First-principles data

Compound & Space group & Case & Method & Energy relative to the unstrained cell [meV/atom] & Uniaxial stress, positive in tension [GPa] \\
\hline
orthorhombic Sc$_4$PAs$_3$ & Cmmm, #65 & ε_[010] = +3%, uniaxial & PET-OMat-S (machine-learned potential) & 9.045 & 4.529 \\